Cu2HgSnTe4 (space group I-42m), (001) biaxial strain, ε = +1.5%
functional: r2SCAN+D3(BJ)-ATM
energy relative to the unstrained cell: 2.236 meV/atom
mean in-plane stress, positive in tension: 0.793 GPa

MnNb2Rh3 (space group P4/mmm)
functional: DFT (LDA)
remark: not the ground state
magnetic moment: 0.68 μB/atom

Sc2InAlN4 (space group P2/m)
functional: N12
remark: without LO-TO splitting
highest zone-center phonon: 681 cm-1

BaNiF6 (space group R-3)
functional: RPA@r2SCAN
remark: doubtful: it includes the strain energy of another functional's geometry
formation energy: -2.53 eV/atom